Calculated properties

When the Si-N bond-breaking reaction between the SiON model cluster Si(OSiH3)(NH2)2-NHSiH3 and water in aqueous solution (associative route in pure H₂O, 3 explicit waters in addition to the reactants) is calculated with LC-ωPBE-D3(BJ)/SMD//B3LYP-D4 (remark: this method missed its lab check; the change with temperature is unreliable; ωB97M-V's Si-N barriers are far below those from measured etch rates), the log10 of the Eyring rate per bond in s⁻¹ (80 °C, in pure water) is -0.3 and the log10 of the Eyring rate per bond in s⁻¹ (160 °C, in pure water) is 0.5. We ran r²SCAN-D4/SMD//B3LYP-D4 on the aqueous cleavage of the Si-N bond of Si(NH2)3-N(SiH3)2 (a cluster model of silicon nitride) by water (helped by HF) (3 further explicit waters, etchant at 1 mol/L, associative path) (remark: this method missed its lab check; the change with temperature is unreliable; probably overstates the barrier, as another protonated group would leave first; ωB97M-V's Si-N barriers are far below those from measured etch rates) and found that its log10 of the Eyring rate per bond in s⁻¹ (80 °C, 1 mol/L of etchant) is 0.4. We ran r²SCAN-D4/SMD//B3LYP-D4 on H3PO4-assisted hydrolysis of the Si–N bond in the silicon oxynitride cluster model Si(OSiH3)(NH2)2-NHSiH3 in aqueous solution (3 extra explicit H2O, [etchant] = 1 M, associative pathway) (remark: this method missed its lab check; the change with temperature is unreliable; probably overstates the barrier, as another protonated group would leave first; ωB97M-V's Si-N barriers are far below those from measured etch rates) and found that its log10 of the Eyring rate per bond in s⁻¹ (80 °C, 1 mol/L of etchant) is 0.3 and its log10 of the Eyring rate per bond in s⁻¹ (160 °C, 1 mol/L of etchant) is 2.8. When the aqueous cleavage of the Ge-Sn bond of GeH2(OH)-SnH3 (a cluster model of GeSn) by water (3 further explicit waters, in pure water, direct path with no adduct) is calculated with LC-ωPBE-D3(BJ)/SMD//B3LYP-D4 (remark: this method missed its lab check; the change with temperature is unreliable), the log10 of the Eyring rate per bond in s⁻¹ (80 °C, in pure water) is -8.0 and the log10 of the Eyring rate per bond in s⁻¹ (160 °C, in pure water) is -5.5. We ran r²SCAN-D4/SMD//B3LYP-D4 on the aqueous cleavage of the Si-H bond of Si(SiH3)3-H (a cluster model of silicon) by water (helped by ethylenediamine) (3 extra explicit H2O, [etchant] = 1 M, associative pathway) (remark: this method missed its lab check; the change with temperature is unreliable) and found that its log10 of the Eyring rate per bond in s⁻¹ (80 °C, 1 mol/L of etchant) is 0.0. We ran PBE0-D3(BJ)/SMD//B3LYP-D4 on the aqueous Ga(OH)2(H2O)-PH2 + OH⁻ reaction (Ga–P cleavage, GaP cluster model) (no further explicit waters, etchant at 1 mol/L, hydrolysis) (remark: this method missed its lab check; the change with temperature is unreliable; the metal has fewer neighbors than in many solids, so may react far more easily than its film; the metal may hold too few waters; with so few waters the separated reactants lie too high, so the etchant seems too reactive; ωB97M-V's barriers on metals are below measured ones) and found that its log10 of the Eyring rate per bond in s⁻¹ (80 °C, 1 mol/L of etchant) is -1.4. We ran DLPNO-CCSD(T)/CBS//B3LYP-D4 plus ωB97M-V/SMD solvation on the aqueous cleavage of the Si-Si bond of SiH2(OH)-SiH2CH3 (a cluster model of carbon-doped silicon) by OH⁻ (3 extra explicit H2O, [etchant] = 1 M, associative pathway) (remark: this method missed its lab check; the change with temperature is unreliable) and found that its log10 of the Eyring rate per bond in s⁻¹ (80 °C, 1 mol/L of etchant) is 3.4. When the aqueous cleavage of the Ge-H bond of GeH(GeH3)2-H (a cluster model of germanium) by OH⁻ (6 further explicit waters, etchant at 1 mol/L, direct path with no adduct) is calculated with ωB97M-V/C-PCM//B3LYP-D4 (remark: this method missed its lab check; the change with temperature is unreliable; ωB97M-V's barriers for Ge and SiGe are far above those from measured etch rates), the log10 of the Eyring rate per bond in s⁻¹ (80 °C, 1 mol/L of etchant) is -7.2. We ran DLPNO-CCSD(T)/CBS//B3LYP-D4 plus ωB97M-V/SMD solvation on the breaking of the silicon–oxygen bond of SiF3-OSiH3, a cluster mimicking SiO2, by the F⁻ anion with the NH4⁺ cation in water (3 extra explicit H2O, [preassociated etchant] = 1 M, associative mechanism) (remark: this method missed its lab check; the change with temperature is unreliable) and found that its log10 of the Eyring rate per bond in s⁻¹ (80 °C, 1 mol/L of preassociated etchant) is 5.1. We ran ωB97M-V/C-PCM//B3LYP-D4 on Sn–O bond cleavage in Sn(OH)2F-OSn(OH)3 (a cluster model of SnO2) by HF together with H3O⁺ in aqueous solution (with 3 extra waters treated explicitly, 1 mol L⁻¹ preassembled etchant, metal first coordinates the incoming group) (remark: this method missed its lab check; the change with temperature is unreliable; the metal has fewer neighbors than in many solids, so may react far more easily than its film; the metal may hold too few waters; ωB97M-V's barriers on metals are below measured ones; forms with a further bridge, which can be much lower, were left out) and found that its log10 of the Eyring rate per bond in s⁻¹ (80 °C, 1 mol/L of preassociated etchant) is 1.2. When the aqueous cleavage of the Si-O bond of Si(OSiH3)F2-OSiH3 (a cluster model of SiO2) by water (helped by H2SO4) (3 further explicit waters, etchant at 1 mol/L, its parts already together, associative path) is calculated with r²SCAN-D4/SMD//B3LYP-D4 (remark: this method missed its lab check; the change with temperature is unreliable), the log10 of the Eyring rate per bond in s⁻¹ (80 °C, 1 mol/L of preassociated etchant) is 2.5 and the log10 of the Eyring rate per bond in s⁻¹ (160 °C, 1 mol/L of preassociated etchant) is 2.5. We ran PBE0-D3(BJ)/SMD//B3LYP-D4 on the aqueous cleavage of the Si-N bond of Si(OH)3-NHBH2 (a cluster model of SiBN) by HF (3 further explicit waters, etchant at 1 mol/L, associative path) (remark: this method missed its lab check; the change with temperature is unreliable; ωB97M-V's Si-N barriers are far below those from measured etch rates) and found that its log10 of the Eyring rate per bond in s⁻¹ (80 °C, 1 mol/L of etchant) is 1.0. We ran r²SCAN-D4/SMD//B3LYP-D4 on the aqueous cleavage of the Ti-N bond of Ti(OOH)(OH)2-NHTi(OH)3 (a cluster model of titanium nitride in peroxide) by H2O2 (keeping its O-O bond) (extra explicit waters: 3, etchant: 1 M, path: new group binds to the metal first) (remark: this method missed its lab check; the change with temperature is unreliable; the metal has fewer neighbors than in many solids, so may react far more easily than its film; the metal may hold too few waters; ωB97M-V's barriers on metals are below measured ones; forms with a further bridge, which can be much lower, were left out) and found that its log10 of the Eyring rate per bond in s⁻¹ (80 °C, 1 mol/L of etchant) is 2.7. When Ge–Sn bond oxidation by peracetic acid in water (GeF3–SnH3 cluster model of GeSn) (with 3 extra water molecules treated explicitly, 1 mol L⁻¹ etchant, oxidation via a multistep mechanism) is calculated with ωB97M-V/C-PCM//B3LYP-D4 (remark: this method missed its lab check; the change with temperature is unreliable), the log10 of the Eyring rate per bond in s⁻¹ (80 °C, 1 mol/L of etchant) is 1.4. We ran r²SCAN-D4/SMD//B3LYP-D4 on aqueous-phase Si–N bond breaking by HF in silicon nitride modeled by the Si(NHSiH3)(NH2)2-NHSiH3 cluster (3 extra explicit H2O, [etchant] = 1 M, associative pathway) (remark: this method missed its lab check; the change with temperature is unreliable; probably overstates the barrier, as another protonated group would leave first; ωB97M-V's Si-N barriers are far below those from measured etch rates) and found that its log10 of the Eyring rate per bond in s⁻¹ (80 °C, 1 mol/L of etchant) is 4.4. When the cleavage of the Ge–O bond by H3PO4 in water for the Ge(OH)2F-OGe(OH)3 cluster model of GeO2 (3 extra explicit H2O, [etchant] = 1 M, associative pathway) is calculated with PBE0-D3(BJ)/SMD//B3LYP-D4 (remark: this method missed its lab check; the change with temperature is unreliable), the log10 of the Eyring rate per bond in s⁻¹ (80 °C, 1 mol/L of etchant) is 6.7 and the log10 of the Eyring rate per bond in s⁻¹ (160 °C, 1 mol/L of etchant) is 5.4. We ran r²SCAN-D4/SMD//B3LYP-D4 on the aqueous cleavage of the Si-O bond of Si(OPO(OH)2)(OSiH3)2-OSiH3 (a cluster model of SiO2) by acid hydrolysis with H3O⁺ (3 extra explicit H2O, [etchant] = 1 M, associative pathway) (remark: this method missed its lab check; the change with temperature is unreliable; probably too high, as the hydronium must stay beside the bond) and found that its log10 of the Eyring rate per bond in s⁻¹ (80 °C, 1 mol/L of etchant) is 1.9 and its log10 of the Eyring rate per bond in s⁻¹ (160 °C, 1 mol/L of etchant) is 1.8. We ran ωB97M-V/C-PCM//B3LYP-D4 on the aqueous oxidation of the Si-As bond of Si(OH)3-AsH2 (a cluster model of arsenic-doped silicon) by H2O2 (with 3 extra water molecules treated explicitly, 1 mol L⁻¹ etchant, oxidation via a multistep mechanism) (remark: this method missed its lab check; the change with temperature is unreliable) and found that its log10 of the Eyring rate per bond in s⁻¹ (80 °C, 1 mol/L of etchant) is -2.3. We ran LC-ωPBE-D3(BJ)/SMD//B3LYP-D4 on the aqueous GeH3-SnH3 + HF2⁻ reaction (Ge–Sn cleavage, GeSn cluster model) (3 extra explicit H2O, [etchant] = 1 M, direct route, no adduct) (remark: this method missed its lab check; the change with temperature is unreliable) and found that its log10 of the Eyring rate per bond in s⁻¹ (80 °C, 1 mol/L of etchant) is -9.4. When the aqueous cleavage of the Si-N bond of Si(OH)3-NH2 (a cluster model of silicon nitride) by water (helped by acetic acid) (3 extra explicit H2O, [etchant] = 1 M, associative pathway) is calculated with r²SCAN-D4/SMD//B3LYP-D4 (remark: this method missed its lab check; the change with temperature is unreliable; ωB97M-V's Si-N barriers are far below those from measured etch rates), the log10 of the Eyring rate per bond in s⁻¹ (80 °C, 1 mol/L of etchant) is 10.3. When the aqueous cleavage of the Zn-O bond of Zn(OH)(H2O)2-OZn(OH)(H2O)2 (a cluster model of an oxide of In, Ga, Zn or Sn, such as IGZO or ITO) by F⁻ (3 further explicit waters, etchant at 1 mol/L, a path on which the metal first binds the new group) is calculated with LC-ωPBE-D3(BJ)/SMD//B3LYP-D4 (remark: this method missed its lab check; the change with temperature is unreliable; the metal has fewer neighbors than in many solids, so may react far more easily than its film; the metal may hold too few waters; ωB97M-V's barriers on metals are below measured ones; forms with a further bridge, which can be much lower, were left out), the log10 of the Eyring rate per bond in s⁻¹ (80 °C, 1 mol/L of etchant) is 6.0. We ran r²SCAN-D4/SMD//B3LYP-D4 on HF-induced Si–Si bond scission in the silicon model cluster Si(OH)3–SiH3 in the aqueous phase (3 extra explicit H2O, [etchant] = 1 M, associative pathway) (remark: this method missed its lab check; the change with temperature is unreliable) and found that its log10 of the Eyring rate per bond in s⁻¹ (80 °C, 1 mol/L of etchant) is 1.4. We ran LC-ωPBE-D3(BJ)/SMD//B3LYP-D4 on HF-induced Si–Si bond scission in the silicon model cluster SiH2(SiH3)–SiH3 in the aqueous phase (3 extra explicit H2O, [etchant] = 1 M, direct route, no adduct) (remark: this method missed its lab check; the change with temperature is unreliable) and found that its log10 of the Eyring rate per bond in s⁻¹ (80 °C, 1 mol/L of etchant) is -5.5. We ran PBE0-D3(BJ)/SMD//B3LYP-D4 on the cleavage of the Si–O bond by HF in water for the Si(OH)F2-OSiH3 cluster model of SiO2 (3 extra explicit H2O, [etchant] = 1 M, associative pathway) (remark: this method missed its lab check; the change with temperature is unreliable) and found that its log10 of the Eyring rate per bond in s⁻¹ (80 °C, 1 mol/L of etchant) is 5.8. When the cleavage of the Ge–Si bond by HF in water for the GeH2(SiH3)-SiH3 cluster model of SiGe (3 extra explicit H2O, [etchant] = 1 M, direct route, no adduct) is calculated with PBE0-D3(BJ)/SMD//B3LYP-D4 (remark: this method missed its lab check; the change with temperature is unreliable; ωB97M-V's barriers for Ge and SiGe are far above those from measured etch rates), the log10 of the Eyring rate per bond in s⁻¹ (80 °C, 1 mol/L of etchant) is -13.8. We ran PBE0-D3(BJ)/SMD//B3LYP-D4 on the aqueous cleavage of the Si-O bond of Si(SiH3)3-OH (a cluster model of silicon) by F⁻ (3 extra explicit H2O, [etchant] = 1 M, associative pathway) (remark: this method missed its lab check; the change with temperature is unreliable) and found that its log10 of the Eyring rate per bond in s⁻¹ (80 °C, 1 mol/L of etchant) is -1.0. We ran PBE0-D3(BJ)/SMD//B3LYP-D4 on the aqueous cleavage of the Ge-O bond of GeH2(GeH3)-OH (a cluster model of germanium) by F⁻ (3 extra explicit H2O, [etchant] = 1 M, associative pathway) (remark: this method missed its lab check; the change with temperature is unreliable; rough, as its top isn't a saddle) and found that its log10 of the Eyring rate per bond in s⁻¹ (80 °C, 1 mol/L of etchant) is -0.1. We ran r²SCAN-D4/SMD//B3LYP-D4 on the cleavage of the Ge–Te bond by HCl in water for the GeH2(OH)-TeGeH3 cluster model of GeTe (1 M pre-complexed etchant, +3 explicit H2O, direct reaction, no adduct formed) (remark: this method missed its lab check; the change with temperature is unreliable) and found that its log10 of the Eyring rate per bond in s⁻¹ (80 °C, 1 mol/L of preassociated etchant) is 3.0. When Ge–H oxidation in GeH2(SiH3)–H (SiGe model cluster) by HO2⁻(aq) (3 extra explicit waters, c(etchant) = 1 mol/L, oxidation in one step) is calculated with DLPNO-CCSD(T)/CBS//B3LYP-D4 plus ωB97M-V/SMD solvation (remark: this method missed its lab check; the change with temperature is unreliable; B3LYP-D4 and ωB97M-V disagree, so the saddle may be misplaced; ωB97M-V's barriers for Ge and SiGe are far above those from measured etch rates), the log10 of the Eyring rate per bond in s⁻¹ (80 °C, 1 mol/L of etchant) is -5.0. We ran LC-ωPBE-D3(BJ)/SMD//B3LYP-D4 on F⁻-mediated splitting of YF2(H2O)-OY(OH)2(H2O) (Y2O3 model cluster) at its Y–O bond under aqueous conditions (extra explicit waters: 3, etchant: 1 M, path: new group binds to the metal first) (remark: this method missed its lab check; the change with temperature is unreliable; the metal has fewer neighbors than in many solids, so may react far more easily than its film; the metal may hold too few waters; ωB97M-V's barriers on metals are below measured ones; forms with a further bridge, which can be much lower, were left out) and found that its log10 of the Eyring rate per bond in s⁻¹ (80 °C, 1 mol/L of etchant) is 6.4. When aqueous Si-Br bond breaking on post-halogen-etch Si (Si(SiH3)3-Br cluster) with HF as the attacking species (2 extra explicit H2O, [etchant] = 1 M, associative pathway) is calculated with PBE0-D3(BJ)/SMD//B3LYP-D4 (remark: this method missed its lab check; the change with temperature is unreliable), the log10 of the Eyring rate per bond in s⁻¹ (80 °C, 1 mol/L of etchant) is 3.2. We ran r²SCAN-D4/SMD//B3LYP-D4 on Zr–N bond cleavage in ZrF3-NHZr(OH)3 (a cluster model of the oxidized zirconium nitride surface) by F⁻ in aqueous solution (extra explicit waters: 3, etchant: 1 M, path: new group binds to the metal first) (remark: this method missed its lab check; the change with temperature is unreliable; the metal has fewer neighbors than in many solids, so may react far more easily than its film; the metal may hold too few waters; ωB97M-V's barriers on metals are below measured ones; forms with a further bridge, which can be much lower, were left out) and found that its log10 of the Eyring rate per bond in s⁻¹ (80 °C, 1 mol/L of etchant) is 1.6.